AgAuCa2 (Fm-3m)
functional: vdW-DF2
mean atomic volume: 26.3 Å^3/atom

Sn3AgSr2 (Cm)
functional: MACE-MPA-0 (machine-learned potential)
mean atomic volume: 29.5 Å^3/atom

Sr2TeH2 (I4/mmm)
functional: LDA (VWN)
electron band mass: 0.37 m0

ZnIn2HfO6 (R3), on the lattice of ZnIn2GeO6
functional: HSE06
computed minimum direct energy gap: 4.489 eV

Sr3Al2O6 (I4/mmm)
functional: MACE-MPA-0 (machine-learned potential)
single-crystal elastic constant C44: 69.64 GPa
Poisson's ratio (Voigt–Reuss–Hill average): 0.255
polycrystalline longitudinal sound velocity: 6.735 km/s
S-wave velocity of the polycrystalline material: 3.861 km/s
elastic Debye temperature θD: 539.7 K

SnNbTa (I4mm)
functional: PBEsol
(ρλ)_avg over directions: 15.86 10⁻¹⁶ Ω m²
in-plane ρ0 × λ (⊥ c): 17.71 10⁻¹⁶ Ω m²
ρ0λ along c: 13.11 10⁻¹⁶ Ω m²
Poisson's ratio (Voigt–Reuss–Hill average): 0.281
polycrystalline longitudinal sound velocity: 4.992 km/s
S-wave velocity of the polycrystalline material: 2.756 km/s

PbGeSi (C2/m)
functional: r2SCAN
enthalpy of formation: 0.22 eV per atom

Al2TlIn2Sb5 (Imm2)
functional: HSE06
computed energy band gap: 0.45 eV

KLi2Bi (Pmmn)
functional: PBEsol
minimum optical phonon frequency ω_min at the Γ point (imaginary modes negative): 54.36 cm⁻¹
average κL at 300 K: 1.692 W m-1 K-1
lattice thermal conductivity (κxx + κyy + κzz)/3 at 300 K with one isotope per element: 1.703 W m-1 K-1

Hf3Se2 (I4/mmm)
functional: LDA
minimum optical phonon frequency ω_min at the Γ point (imaginary modes negative): 73.03 cm⁻¹

GaCr4 (I4/m)
functional: HSE06
single-crystal elastic constant C33: 445.3 GPa
single-crystal elastic constant C44: 162.7 GPa
Poisson's ratio (Voigt–Reuss–Hill average): 0.251
polycrystalline longitudinal sound velocity: 7.465 km/s
S-wave velocity of the polycrystalline material: 4.304 km/s
elastic Debye temperature θD: 627.5 K

VW2HfC4 (P4/mmm)
functional: TM
enthalpy of formation: -0.30 eV per atom